Calculated properties

A Ga atom (bonded to 4 O at 1.85 to 1.91 Å) in amorphous Ga-Zn-O with Ga:Zn = 5:1 (defect-free quenched configuration #6) was studied in HSE06 on r2SCAN geometries (remark: such values missed their lab check; a learned potential made the glass), where its gallium-71 quadrupolar coupling C_Q equals -18.4 MHz.